Relaxed structures from a DFT study of these cases:
- WCl5 adsorbed on TiN(111), with a full layer of O in the places of the next N, and H on one O in three
- the reaction O-H* + WCl5 → O-WCl4* + HCl on TiN(111), with a full layer of O in the places of the next N, and H on one O in three

They can include metastable forms and reference structures, such as a clean host or a free molecule. Learned potentials proposed many of the starting structures, and made any amorphous part.

A slab (Cl5H4N36O24Ti48W, net moment 1.9 μB), relaxed in r2SCAN+rVV10 with the first 48 atoms held:
118
Lattice="10.3475 0 0 -5.1737 8.9612 0 0 0 30" pbc="T T F"
O 1.725 0 6
O 6.898 0 6
O -0.862 1.494 6
O 4.312 1.494 6
O 1.725 2.987 6
O 6.898 2.987 6
O -0.862 4.481 6
O 4.312 4.481 6
O -3.449 5.974 6
O 1.725 5.974 6
O -0.862 7.468 6
O 4.312 7.468 6
Ti 3.449 0 6.95
Ti 8.623 0 6.95
Ti 0.862 1.494 6.95
Ti 6.036 1.494 6.95
Ti -1.725 2.987 6.95
Ti 3.449 2.987 6.95
Ti 0.862 4.481 6.95
Ti 6.036 4.481 6.95
Ti -1.725 5.974 6.95
Ti 3.449 5.974 6.95
Ti -4.312 7.468 6.95
Ti 0.862 7.468 6.95
N 0 0 8.17
N 5.174 0 8.17
N 2.587 1.494 8.17
N 7.761 1.494 8.17
N 0 2.987 8.17
N 5.174 2.987 8.17
N -2.587 4.481 8.17
N 2.587 4.481 8.17
N 0 5.974 8.17
N 5.174 5.974 8.17
N -2.587 7.468 8.17
N 2.587 7.468 8.17
Ti 1.725 0 9.389
Ti 6.898 0 9.389
Ti -0.862 1.494 9.389
Ti 4.312 1.494 9.389
Ti 1.725 2.987 9.389
Ti 6.898 2.987 9.389
Ti -0.862 4.481 9.389
Ti 4.312 4.481 9.389
Ti -3.449 5.974 9.389
Ti 1.725 5.974 9.389
Ti -0.862 7.468 9.389
Ti 4.312 7.468 9.389
N 3.452 -0.001 10.614
N 0.867 1.492 10.609
N 6.035 1.498 10.612
N -1.717 2.982 10.612
N 3.453 2.991 10.611
N 0.859 4.475 10.614
N 6.035 4.482 10.612
N -1.727 5.97 10.61
N 3.444 5.98 10.612
N -4.308 7.467 10.611
N 0.859 7.469 10.612
N 3.449 8.957 10.613
Ti 0.003 0.001 11.835
Ti 5.188 0.01 11.828
Ti 2.595 1.498 11.832
Ti 7.756 1.488 11.845
Ti 0.007 2.97 11.832
Ti 5.177 2.989 11.845
Ti 2.584 4.488 11.846
Ti 7.766 4.463 11.824
Ti 0.002 5.975 11.829
Ti 5.162 5.973 11.816
Ti -2.579 7.463 11.84
Ti 2.568 7.473 11.839
N -0.859 1.509 13.064
N 4.31 1.489 13.074
N 1.708 2.987 13.067
N 6.892 2.994 13.051
N -0.863 4.488 13.069
N 4.315 4.465 13.064
N -3.444 5.984 13.058
N 1.735 5.975 13.058
N -0.867 7.465 13.063
N 4.316 7.463 13.066
N -3.459 8.95 13.055
N 1.731 8.95 13.067
Ti 8.645 0.059 14.239
Ti 6.088 1.484 14.207
Ti 6.061 4.538 14.23
Ti 0.829 7.42 14.211
Ti 3.386 0.016 14.26
Ti 0.89 1.448 14.262
Ti 3.377 2.985 14.266
Ti 8.558 2.979 14.254
Ti 0.889 4.533 14.266
Ti 3.487 5.916 14.255
Ti 6.024 7.478 14.339
Ti -1.723 5.967 14.356
O -2.58 4.486 15.228
O 2.586 4.482 15.246
O 5.177 5.98 15.245
O -2.584 7.457 15.237
O 5.174 8.956 15.233
O 2.591 1.495 15.251
O 7.757 1.49 15.303
O -0.015 5.971 15.253
O -0.002 8.958 15.35
O -0.01 2.982 15.366
O 5.171 2.985 15.355
O 2.579 7.46 15.358
H 5.267 0.047 16.349
H 5.321 3.018 16.327
H 2.676 7.563 16.331
H -0.106 2.927 16.361
Cl 6.666 3.44 17.908
Cl 3.718 8.529 17.911
Cl 5.675 0.296 18.23
Cl -0.531 2.678 18.299
W 7.751 1.489 18.465
Cl 7.688 1.451 20.677

A slab (Cl5H4N36O24Ti48W, net moment 1.4 μB), relaxed in r2SCAN+rVV10 with the first 48 atoms held:
118
Lattice="10.3475 0 0 -5.1737 8.9612 0 0 0 30" pbc="T T F"
O 1.725 0 6
O 6.898 0 6
O -0.862 1.494 6
O 4.312 1.494 6
O 1.725 2.987 6
O 6.898 2.987 6
O -0.862 4.481 6
O 4.312 4.481 6
O -3.449 5.974 6
O 1.725 5.974 6
O -0.862 7.468 6
O 4.312 7.468 6
Ti 3.449 0 6.95
Ti 8.623 0 6.95
Ti 0.862 1.494 6.95
Ti 6.036 1.494 6.95
Ti -1.725 2.987 6.95
Ti 3.449 2.987 6.95
Ti 0.862 4.481 6.95
Ti 6.036 4.481 6.95
Ti -1.725 5.974 6.95
Ti 3.449 5.974 6.95
Ti -4.312 7.468 6.95
Ti 0.862 7.468 6.95
N 0 0 8.17
N 5.174 0 8.17
N 2.587 1.494 8.17
N 7.761 1.494 8.17
N 0 2.987 8.17
N 5.174 2.987 8.17
N -2.587 4.481 8.17
N 2.587 4.481 8.17
N 0 5.974 8.17
N 5.174 5.974 8.17
N -2.587 7.468 8.17
N 2.587 7.468 8.17
Ti 1.725 0 9.389
Ti 6.898 0 9.389
Ti -0.862 1.494 9.389
Ti 4.312 1.494 9.389
Ti 1.725 2.987 9.389
Ti 6.898 2.987 9.389
Ti -0.862 4.481 9.389
Ti 4.312 4.481 9.389
Ti -3.449 5.974 9.389
Ti 1.725 5.974 9.389
Ti -0.862 7.468 9.389
Ti 4.312 7.468 9.389
N 8.622 0.007 10.618
N 0.853 1.497 10.611
N 6.04 1.503 10.616
N -1.719 2.986 10.609
N 3.433 2.987 10.594
N 0.853 4.477 10.61
N 6.039 4.474 10.617
N -1.727 5.968 10.617
N 3.449 5.983 10.618
N -4.297 7.45 10.604
N 0.879 7.485 10.601
N -1.725 8.953 10.617
Ti 5.194 0.014 11.831
Ti 2.572 1.494 11.822
Ti 5.113 2.989 11.811
Ti 2.571 4.479 11.816
Ti 0.029 6.015 11.784
Ti 5.191 5.959 11.842
Ti -5.146 8.92 11.794
Ti 7.779 1.541 11.88
Ti -0.044 2.986 11.891
Ti 7.776 4.432 11.873
Ti -2.581 7.443 11.859
Ti 2.595 7.496 11.863
N -0.838 1.468 13.034
N 1.713 2.987 13.046
N 6.828 2.986 13.015
N -0.827 4.513 13.017
N 4.313 1.505 13.058
N 4.316 4.467 13.069
N -3.437 5.971 13.08
N 1.729 5.987 13.063
N -0.871 7.463 13.07
N 4.302 7.471 13.075
N -3.45 8.947 13.066
N 1.732 8.958 13.066
Ti 8.658 0.104 14.219
Ti 0.85 1.445 14.201
Ti 6.1 1.479 14.205
Ti 0.855 4.53 14.201
Ti 6.141 4.485 14.245
Ti -1.689 5.828 14.231
Ti 3.482 0.084 14.26
Ti 3.371 2.993 14.252
Ti 3.488 5.894 14.275
Ti 0.765 7.465 14.28
Ti 5.937 7.473 14.285
O 0.003 0.009 15.248
O 5.169 0.004 15.222
O 2.57 1.5 15.244
O 2.57 4.473 15.244
O 0.003 5.964 15.247
O 5.177 5.957 15.235
O -2.548 4.432 15.293
O 2.583 7.474 15.338
O 7.727 1.496 15.405
O 5.166 2.982 15.363
O -2.582 7.46 15.364
O 0.086 3.021 15.521
H 5.11 2.836 16.331
H 0.706 2.947 16.265
Ti 8.473 2.912 16.342
H -2.558 7.469 16.329
H 2.567 7.579 16.318
Cl -0.573 1.734 18.032
Cl 5.102 1.498 18.065
Cl 7.332 4.026 18.108
Cl 2.38 8.203 18.295
W 7.384 1.566 18.43
Cl 7.62 2.004 20.626

A slab (Cl5H4N36O24Ti48W, net moment 1.7 μB), relaxed in r2SCAN+rVV10 with the first 48 atoms held:
118
Lattice="10.3475 0 0 -5.1737 8.9612 0 0 0 30" pbc="T T F"
O 1.725 0 6
O 6.898 0 6
O -0.862 1.494 6
O 4.312 1.494 6
O 1.725 2.987 6
O 6.898 2.987 6
O -0.862 4.481 6
O 4.312 4.481 6
O -3.449 5.974 6
O 1.725 5.974 6
O -0.862 7.468 6
O 4.312 7.468 6
Ti 3.449 0 6.95
Ti 8.623 0 6.95
Ti 0.862 1.494 6.95
Ti 6.036 1.494 6.95
Ti -1.725 2.987 6.95
Ti 3.449 2.987 6.95
Ti 0.862 4.481 6.95
Ti 6.036 4.481 6.95
Ti -1.725 5.974 6.95
Ti 3.449 5.974 6.95
Ti -4.312 7.468 6.95
Ti 0.862 7.468 6.95
N 0 0 8.17
N 5.174 0 8.17
N 2.587 1.494 8.17
N 7.761 1.494 8.17
N 0 2.987 8.17
N 5.174 2.987 8.17
N -2.587 4.481 8.17
N 2.587 4.481 8.17
N 0 5.974 8.17
N 5.174 5.974 8.17
N -2.587 7.468 8.17
N 2.587 7.468 8.17
Ti 1.725 0 9.389
Ti 6.898 0 9.389
Ti -0.862 1.494 9.389
Ti 4.312 1.494 9.389
Ti 1.725 2.987 9.389
Ti 6.898 2.987 9.389
Ti -0.862 4.481 9.389
Ti 4.312 4.481 9.389
Ti -3.449 5.974 9.389
Ti 1.725 5.974 9.389
Ti -0.862 7.468 9.389
Ti 4.312 7.468 9.389
N 0.861 1.496 10.612
N 6.033 1.496 10.613
N -1.721 2.987 10.611
N 3.454 2.986 10.612
N 0.86 4.477 10.612
N 6.033 4.477 10.611
N -1.727 5.978 10.612
N 3.447 5.978 10.612
N -4.307 7.467 10.611
N 0.866 7.468 10.613
N -1.726 8.957 10.613
N 3.446 8.957 10.611
Ti 5.174 -0.001 11.835
Ti 2.587 1.494 11.83
Ti 7.761 1.491 11.83
Ti 0 2.986 11.84
Ti 5.175 2.989 11.847
Ti 2.589 4.48 11.831
Ti 7.76 4.479 11.829
Ti -0.003 5.975 11.83
Ti 5.172 5.974 11.83
Ti -2.588 7.468 11.848
Ti 2.587 7.467 11.847
Ti 5.174 8.958 11.829
N -0.857 1.504 13.063
N 4.314 1.5 13.071
N 1.712 2.986 13.064
N 6.886 2.983 13.064
N -0.857 4.47 13.064
N 4.317 4.468 13.065
N -3.445 5.983 13.064
N 1.729 5.985 13.065
N -0.873 7.468 13.07
N 4.3 7.465 13.065
N 1.729 8.95 13.069
N -3.441 8.95 13.064
Ti 6.067 4.541 14.247
Ti 3.481 0.054 14.272
Ti 8.655 0.06 14.25
Ti 0.898 1.424 14.25
Ti 6.071 1.429 14.262
Ti 3.374 2.982 14.259
Ti 8.543 2.988 14.252
Ti 0.902 4.547 14.252
Ti -1.692 5.917 14.261
Ti 3.488 5.91 14.253
Ti 0.789 7.465 14.267
Ti 5.968 7.465 14.257
O 0.001 0.002 15.236
O -2.582 4.48 15.235
O 2.582 4.476 15.236
O 2.581 1.493 15.251
O 7.763 1.494 15.253
O -0.002 5.968 15.251
O 5.176 5.972 15.283
O -0.001 8.959 15.256
O 0 2.986 15.38
O 5.166 2.986 15.366
O -2.595 7.46 15.367
O 2.587 7.461 15.369
H 0.008 2.989 16.346
H 5.228 3.083 16.338
H 2.706 7.457 16.339
H -2.674 7.404 16.361
Cl 6.399 4.08 17.962
Cl 4.219 7.9 17.961
Cl 3.256 4.818 18.333
Cl -3.014 7.147 18.334
W 5.256 5.961 18.622
Cl 5.324 5.99 20.827

A slab (Cl5H4N36O24Ti48W, net moment 1.7 μB), relaxed in r2SCAN+rVV10 with the first 48 atoms held:
118
Lattice="10.3475 0 0 -5.1737 8.9612 0 0 0 30" pbc="T T F"
O 1.725 0 6
O 6.898 0 6
O -0.862 1.494 6
O 4.312 1.494 6
O 1.725 2.987 6
O 6.898 2.987 6
O -0.862 4.481 6
O 4.312 4.481 6
O -3.449 5.974 6
O 1.725 5.974 6
O -0.862 7.468 6
O 4.312 7.468 6
Ti 3.449 0 6.95
Ti 8.623 0 6.95
Ti 0.862 1.494 6.95
Ti 6.036 1.494 6.95
Ti -1.725 2.987 6.95
Ti 3.449 2.987 6.95
Ti 0.862 4.481 6.95
Ti 6.036 4.481 6.95
Ti -1.725 5.974 6.95
Ti 3.449 5.974 6.95
Ti -4.312 7.468 6.95
Ti 0.862 7.468 6.95
N 0 0 8.17
N 5.174 0 8.17
N 2.587 1.494 8.17
N 7.761 1.494 8.17
N 0 2.987 8.17
N 5.174 2.987 8.17
N -2.587 4.481 8.17
N 2.587 4.481 8.17
N 0 5.974 8.17
N 5.174 5.974 8.17
N -2.587 7.468 8.17
N 2.587 7.468 8.17
Ti 1.725 0 9.389
Ti 6.898 0 9.389
Ti -0.862 1.494 9.389
Ti 4.312 1.494 9.389
Ti 1.725 2.987 9.389
Ti 6.898 2.987 9.389
Ti -0.862 4.481 9.389
Ti 4.312 4.481 9.389
Ti -3.449 5.974 9.389
Ti 1.725 5.974 9.389
Ti -0.862 7.468 9.389
Ti 4.312 7.468 9.389
N 0.861 1.496 10.613
N 6.033 1.496 10.613
N -1.722 2.986 10.612
N 3.454 2.986 10.612
N 0.86 4.477 10.611
N 6.033 4.476 10.611
N -1.727 5.978 10.612
N 3.447 5.978 10.612
N -4.307 7.467 10.612
N 0.867 7.468 10.613
N -1.726 8.957 10.612
N 3.446 8.957 10.611
Ti 2.588 1.493 11.83
Ti 7.76 1.49 11.83
Ti -0.001 2.988 11.84
Ti 5.174 2.989 11.848
Ti 2.587 4.479 11.829
Ti 7.759 4.48 11.829
Ti -0.002 5.973 11.83
Ti 5.174 5.973 11.83
Ti -2.587 7.47 11.848
Ti 2.588 7.467 11.848
Ti 0 8.959 11.836
Ti 5.173 8.957 11.831
N -0.857 1.503 13.063
N 4.316 1.5 13.07
N 1.713 2.986 13.064
N 6.886 2.984 13.063
N -0.855 4.469 13.063
N 4.317 4.47 13.064
N -3.446 5.982 13.064
N 1.727 5.984 13.064
N -0.874 7.468 13.069
N 4.299 7.468 13.065
N -3.441 8.95 13.065
N 1.729 8.952 13.071
Ti 0.901 1.425 14.249
Ti -1.688 5.913 14.249
Ti 3.487 5.914 14.246
Ti 3.484 0.062 14.269
Ti 8.656 0.065 14.262
Ti 6.068 1.436 14.269
Ti 3.383 2.985 14.26
Ti 8.544 2.989 14.25
Ti 0.904 4.547 14.254
Ti 6.068 4.538 14.257
Ti 0.79 7.468 14.263
Ti 5.962 7.464 14.254
O -0.002 0.002 15.235
O 2.583 4.473 15.236
O 7.761 4.475 15.236
O 2.583 1.495 15.25
O 7.764 1.495 15.251
O -0.001 5.968 15.253
O 5.174 5.97 15.284
O -0.002 8.959 15.256
O 0 2.985 15.379
O 5.172 2.995 15.365
O -2.593 7.468 15.368
O 2.592 7.472 15.367
H 0 2.976 16.345
H -2.653 7.359 16.339
H 2.65 7.368 16.338
H 5.17 3.092 16.358
Cl -2.978 5.87 17.971
Cl 2.962 5.87 17.967
Cl 5.166 3.539 18.331
Cl 5.165 8.229 18.32
W 5.165 5.929 18.623
Cl 5.163 5.866 20.829

A slab (Cl5H4N36O24Ti48W, net moment 1.1 μB), relaxed in r2SCAN+rVV10 with the first 48 atoms held:
118
Lattice="10.3475 0 0 -5.1737 8.9612 0 0 0 30" pbc="T T F"
O 1.725 0 6
O 6.898 0 6
O -0.862 1.494 6
O 4.312 1.494 6
O 1.725 2.987 6
O 6.898 2.987 6
O -0.862 4.481 6
O 4.312 4.481 6
O -3.449 5.974 6
O 1.725 5.974 6
O -0.862 7.468 6
O 4.312 7.468 6
Ti 3.449 0 6.95
Ti 8.623 0 6.95
Ti 0.862 1.494 6.95
Ti 6.036 1.494 6.95
Ti -1.725 2.987 6.95
Ti 3.449 2.987 6.95
Ti 0.862 4.481 6.95
Ti 6.036 4.481 6.95
Ti -1.725 5.974 6.95
Ti 3.449 5.974 6.95
Ti -4.312 7.468 6.95
Ti 0.862 7.468 6.95
N 0 0 8.17
N 5.174 0 8.17
N 2.587 1.494 8.17
N 7.761 1.494 8.17
N 0 2.987 8.17
N 5.174 2.987 8.17
N -2.587 4.481 8.17
N 2.587 4.481 8.17
N 0 5.974 8.17
N 5.174 5.974 8.17
N -2.587 7.468 8.17
N 2.587 7.468 8.17
Ti 1.725 0 9.389
Ti 6.898 0 9.389
Ti -0.862 1.494 9.389
Ti 4.312 1.494 9.389
Ti 1.725 2.987 9.389
Ti 6.898 2.987 9.389
Ti -0.862 4.481 9.389
Ti 4.312 4.481 9.389
Ti -3.449 5.974 9.389
Ti 1.725 5.974 9.389
Ti -0.862 7.468 9.389
Ti 4.312 7.468 9.389
N 0.87 1.517 10.601
N 6.042 1.48 10.594
N -1.717 2.992 10.617
N 3.454 2.993 10.617
N 0.869 4.483 10.618
N 6.026 4.479 10.616
N -1.745 5.978 10.602
N 3.445 5.978 10.61
N 0.871 7.461 10.612
N 6.032 7.464 10.616
N -1.731 8.957 10.618
N 3.449 8.953 10.61
Ti 0.022 0.045 11.784
Ti 2.589 1.514 11.839
Ti 7.764 1.485 11.818
Ti 5.204 2.938 11.813
Ti 7.737 4.491 11.835
Ti -0.05 5.977 11.796
Ti 0.01 8.947 11.822
Ti 0.021 3.007 11.862
Ti 2.62 4.517 11.883
Ti 5.123 5.965 11.874
Ti 2.61 7.431 11.892
Ti -2.609 7.459 11.858
N 4.339 4.421 13.021
N 1.691 5.982 13.039
N 4.322 7.512 13.019
N 1.731 8.95 13.047
N -0.849 1.507 13.059
N 4.322 1.499 13.066
N 1.716 2.993 13.074
N 6.882 2.984 13.062
N -0.855 4.474 13.077
N -3.45 5.983 13.067
N -0.873 7.461 13.07
N -3.446 8.954 13.066
Ti 8.676 0.029 14.195
Ti 3.389 3.041 14.227
Ti 0.952 4.568 14.235
Ti 6.007 4.55 14.204
Ti 0.824 7.431 14.207
Ti 5.923 7.458 14.2
Ti 3.505 0.064 14.268
Ti 0.911 1.409 14.278
Ti 6.079 1.415 14.256
Ti 8.527 2.982 14.257
Ti -1.676 5.889 14.288
O 10.34 0.003 15.24
O 2.595 1.484 15.237
O 7.763 1.479 15.24
O 7.741 4.478 15.238
O 0.002 5.979 15.249
O 0.018 8.947 15.246
O 5.134 5.992 15.331
O -0.007 2.983 15.364
O 5.185 2.972 15.359
O 2.563 4.418 15.396
O -2.605 7.461 15.361
O 2.602 7.549 15.498
Ti 3.53 5.837 16.212
H -0.003 2.99 16.329
H 5.202 3.02 16.327
H -2.713 7.461 16.325
H 2.319 8.041 16.294
Cl 4.519 4.531 17.982
Cl 1.719 6.156 17.97
Cl -4.256 7.47 18.326
Cl 8.407 0.061 18.442
W 3.918 6.861 18.71
Cl 3.569 5.952 20.75

A slab (Cl5H4N36O24Ti48W, net moment 1.7 μB), relaxed in r2SCAN+rVV10 with the first 48 atoms held:
118
Lattice="10.3475 0 0 -5.1737 8.9612 0 0 0 30" pbc="T T F"
O 1.725 0 6
O 6.898 0 6
O -0.862 1.494 6
O 4.312 1.494 6
O 1.725 2.987 6
O 6.898 2.987 6
O -0.862 4.481 6
O 4.312 4.481 6
O -3.449 5.974 6
O 1.725 5.974 6
O -0.862 7.468 6
O 4.312 7.468 6
Ti 3.449 0 6.95
Ti 8.623 0 6.95
Ti 0.862 1.494 6.95
Ti 6.036 1.494 6.95
Ti -1.725 2.987 6.95
Ti 3.449 2.987 6.95
Ti 0.862 4.481 6.95
Ti 6.036 4.481 6.95
Ti -1.725 5.974 6.95
Ti 3.449 5.974 6.95
Ti -4.312 7.468 6.95
Ti 0.862 7.468 6.95
N 0 0 8.17
N 5.174 0 8.17
N 2.587 1.494 8.17
N 7.761 1.494 8.17
N 0 2.987 8.17
N 5.174 2.987 8.17
N -2.587 4.481 8.17
N 2.587 4.481 8.17
N 0 5.974 8.17
N 5.174 5.974 8.17
N -2.587 7.468 8.17
N 2.587 7.468 8.17
Ti 1.725 0 9.389
Ti 6.898 0 9.389
Ti -0.862 1.494 9.389
Ti 4.312 1.494 9.389
Ti 1.725 2.987 9.389
Ti 6.898 2.987 9.389
Ti -0.862 4.481 9.389
Ti 4.312 4.481 9.389
Ti -3.449 5.974 9.389
Ti 1.725 5.974 9.389
Ti -0.862 7.468 9.389
Ti 4.312 7.468 9.389
N 0.86 1.497 10.612
N 6.034 1.496 10.613
N -1.72 2.986 10.611
N 3.452 2.986 10.612
N 0.859 4.476 10.611
N 6.034 4.477 10.611
N -1.727 5.978 10.611
N 3.447 5.979 10.611
N -4.307 7.467 10.613
N 0.867 7.467 10.612
N -1.727 8.957 10.611
N 3.447 8.957 10.611
Ti 2.586 1.49 11.83
Ti 7.761 1.493 11.829
Ti 0.001 2.988 11.847
Ti 5.173 2.989 11.84
Ti -2.586 4.48 11.829
Ti 2.585 4.48 11.829
Ti -0.001 5.973 11.829
Ti 5.172 5.973 11.83
Ti -2.586 7.467 11.847
Ti 2.587 7.469 11.847
Ti -0.001 8.959 11.83
Ti 5.174 8.959 11.835
N -0.857 1.5 13.07
N 4.316 1.503 13.064
N 1.712 2.984 13.063
N 6.887 2.986 13.063
N -0.856 4.469 13.063
N 4.318 4.468 13.064
N -3.446 5.984 13.064
N 1.727 5.983 13.064
N -0.875 7.467 13.065
N 4.301 7.469 13.068
N 1.733 8.95 13.065
N -3.445 8.952 13.07
Ti 6.074 1.424 14.249
Ti -1.687 5.912 14.247
Ti 3.485 5.914 14.248
Ti 3.481 0.065 14.261
Ti 8.657 0.063 14.269
Ti 0.895 1.437 14.27
Ti 3.371 2.989 14.25
Ti 8.557 2.984 14.26
Ti 0.894 4.538 14.256
Ti 6.076 4.547 14.253
Ti 0.788 7.463 14.254
Ti 5.964 7.468 14.263
O 5.171 0.003 15.234
O 2.588 4.475 15.235
O 7.757 4.472 15.236
O 2.59 1.495 15.252
O 7.756 1.495 15.25
O 0 5.97 15.284
O 5.173 5.968 15.253
O 5.172 8.959 15.255
O -0.002 2.994 15.365
O 5.173 2.984 15.379
O -2.582 7.472 15.367
O 2.58 7.469 15.367
H 5.172 2.974 16.345
H -2.52 7.364 16.338
H 2.522 7.359 16.339
H -0.003 3.093 16.357
Cl -2.202 5.878 17.964
Cl 2.209 5.868 17.966
Cl -0.003 3.545 18.324
Cl 0.009 8.232 18.303
W 0.004 5.934 18.612
Cl 0.003 5.876 20.818

A slab (H4N36O24Ti48), relaxed in r2SCAN+rVV10 with the first 48 atoms held:
112
Lattice="10.3475 0 0 -5.1737 8.9612 0 0 0 30" pbc="T T F"
O 1.725 0 6
O 6.898 0 6
O -0.862 1.494 6
O 4.312 1.494 6
O 1.725 2.987 6
O 6.898 2.987 6
O -0.862 4.481 6
O 4.312 4.481 6
O -3.449 5.974 6
O 1.725 5.974 6
O -0.862 7.468 6
O 4.312 7.468 6
Ti 3.449 0 6.95
Ti 8.623 0 6.95
Ti 0.862 1.494 6.95
Ti 6.036 1.494 6.95
Ti -1.725 2.987 6.95
Ti 3.449 2.987 6.95
Ti 0.862 4.481 6.95
Ti 6.036 4.481 6.95
Ti -1.725 5.974 6.95
Ti 3.449 5.974 6.95
Ti -4.312 7.468 6.95
Ti 0.862 7.468 6.95
N 0 0 8.17
N 5.174 0 8.17
N 2.587 1.494 8.17
N 7.761 1.494 8.17
N 0 2.987 8.17
N 5.174 2.987 8.17
N -2.587 4.481 8.17
N 2.587 4.481 8.17
N 0 5.974 8.17
N 5.174 5.974 8.17
N -2.587 7.468 8.17
N 2.587 7.468 8.17
Ti 1.725 0 9.389
Ti 6.898 0 9.389
Ti -0.862 1.494 9.389
Ti 4.312 1.494 9.389
Ti 1.725 2.987 9.389
Ti 6.898 2.987 9.389
Ti -0.862 4.481 9.389
Ti 4.312 4.481 9.389
Ti -3.449 5.974 9.389
Ti 1.725 5.974 9.389
Ti -0.862 7.468 9.389
Ti 4.312 7.468 9.389
N 0.865 1.492 10.611
N 6.033 1.497 10.613
N -1.719 2.982 10.613
N 3.453 2.991 10.613
N 0.859 4.474 10.612
N 6.035 4.481 10.613
N -1.728 5.971 10.612
N 3.444 5.98 10.612
N -4.308 7.467 10.61
N 0.859 7.469 10.613
N -1.723 8.959 10.613
N 3.45 8.957 10.615
Ti 5.184 0.009 11.832
Ti 2.599 1.494 11.838
Ti 7.753 1.487 11.847
Ti 0.006 2.973 11.836
Ti 5.176 2.988 11.85
Ti 2.582 4.488 11.845
Ti 7.765 4.463 11.83
Ti 0.002 5.97 11.832
Ti 5.162 5.974 11.82
Ti -2.582 7.464 11.848
Ti 2.565 7.473 11.844
Ti -5.169 8.96 11.84
N -0.859 1.51 13.068
N 4.314 1.488 13.081
N 1.706 2.985 13.066
N 6.889 2.993 13.057
N -0.864 4.487 13.074
N 4.319 4.463 13.063
N -3.444 5.984 13.062
N 1.739 5.976 13.053
N -0.866 7.464 13.064
N 4.314 7.465 13.072
N -3.464 8.947 13.051
N 1.731 8.952 13.074
Ti 3.369 0.014 14.241
Ti 8.659 0.07 14.246
Ti 6.098 1.488 14.207
Ti 3.366 2.984 14.247
Ti 8.545 2.987 14.249
Ti 0.896 4.549 14.248
Ti 6.071 4.553 14.235
Ti 3.497 5.907 14.238
Ti 0.828 7.408 14.197
Ti 0.898 1.429 14.251
Ti -1.719 5.968 14.335
Ti 6.032 7.473 14.331
O 2.591 1.496 15.271
O 7.758 1.49 15.276
O -2.584 4.482 15.262
O 2.587 4.483 15.262
O -0.006 5.973 15.277
O 5.172 5.977 15.264
O -2.581 7.461 15.256
O 5.166 8.955 15.267
O -0.002 2.987 15.383
O 5.175 2.997 15.385
O 2.591 7.46 15.384
O -0.01 8.949 15.389
H -0.003 2.988 16.345
H 5.192 3.063 16.345
H 2.647 7.412 16.343
H -0.067 8.897 16.348

A slab (Cl4H3N36O24Ti48W, net moment 1.9 μB), relaxed in r2SCAN+rVV10 with the first 48 atoms held:
116
Lattice="10.3475 0 0 -5.1737 8.9612 0 0 0 30" pbc="T T F"
O 1.725 0 6
O 6.898 0 6
O -0.862 1.494 6
O 4.312 1.494 6
O 1.725 2.987 6
O 6.898 2.987 6
O -0.862 4.481 6
O 4.312 4.481 6
O -3.449 5.974 6
O 1.725 5.974 6
O -0.862 7.468 6
O 4.312 7.468 6
Ti 3.449 0 6.95
Ti 8.623 0 6.95
Ti 0.862 1.494 6.95
Ti 6.036 1.494 6.95
Ti -1.725 2.987 6.95
Ti 3.449 2.987 6.95
Ti 0.862 4.481 6.95
Ti 6.036 4.481 6.95
Ti -1.725 5.974 6.95
Ti 3.449 5.974 6.95
Ti -4.312 7.468 6.95
Ti 0.862 7.468 6.95
N 0 0 8.17
N 5.174 0 8.17
N 2.587 1.494 8.17
N 7.761 1.494 8.17
N 0 2.987 8.17
N 5.174 2.987 8.17
N -2.587 4.481 8.17
N 2.587 4.481 8.17
N 0 5.974 8.17
N 5.174 5.974 8.17
N -2.587 7.468 8.17
N 2.587 7.468 8.17
Ti 1.725 0 9.389
Ti 6.898 0 9.389
Ti -0.862 1.494 9.389
Ti 4.312 1.494 9.389
Ti 1.725 2.987 9.389
Ti 6.898 2.987 9.389
Ti -0.862 4.481 9.389
Ti 4.312 4.481 9.389
Ti -3.449 5.974 9.389
Ti 1.725 5.974 9.389
Ti -0.862 7.468 9.389
Ti 4.312 7.468 9.389
N 8.626 0.003 10.616
N 0.869 1.491 10.606
N 6.035 1.498 10.614
N 3.451 2.993 10.611
N 8.625 2.978 10.615
N 0.858 4.475 10.611
N 6.032 4.482 10.611
N -1.726 5.963 10.608
N 3.443 5.986 10.609
N -4.308 7.471 10.611
N 0.859 7.467 10.615
N -1.717 8.958 10.615
Ti 0.007 0.007 11.839
Ti 5.199 0.011 11.85
Ti 2.6 1.493 11.814
Ti 7.743 1.481 11.841
Ti 0.003 2.966 11.836
Ti 5.173 2.987 11.85
Ti 2.591 4.498 11.83
Ti 7.755 4.458 11.825
Ti -0.003 5.978 11.826
Ti 5.16 5.974 11.816
Ti -2.571 7.453 11.826
Ti 2.572 7.492 11.846
N 1.707 0.005 13.057
N -0.858 1.503 13.064
N 4.32 1.492 13.072
N 1.711 2.983 13.061
N 6.904 2.988 13.062
N -0.864 4.49 13.062
N 4.318 4.464 13.056
N -3.443 5.99 13.056
N 1.723 5.96 13.059
N -0.87 7.463 13.062
N 4.315 7.464 13.061
N 1.727 8.954 13.076
Ti 3.378 0.011 14.23
Ti 8.649 0.019 14.207
Ti 6.071 1.495 14.208
Ti 6.058 4.54 14.224
Ti 3.482 5.908 14.244
Ti 0.838 7.416 14.201
Ti 0.857 1.499 14.343
Ti -1.713 3.024 14.262
Ti 3.382 2.985 14.25
Ti 0.86 4.483 14.329
Ti -1.729 5.976 14.349
Ti 6.021 7.474 14.338
O 0.014 0.005 15.231
O 2.584 1.491 15.241
O 0.001 2.983 15.244
O -2.585 4.489 15.22
O 2.579 4.484 15.239
O -0.013 5.966 15.25
O 5.171 5.983 15.237
O -2.588 7.463 15.236
O 5.153 2.994 15.337
O 2.585 7.442 15.335
O -0.019 8.951 15.365
O 7.762 1.492 15.548
H 5.335 3.119 16.313
H 2.784 7.537 16.312
H -0.013 8.947 16.345
W 7.723 1.475 17.485
Cl 6.494 3.493 17.835
Cl 3.676 8.353 17.833
Cl 5.867 0.401 18.342
Cl -0.892 2.463 18.521
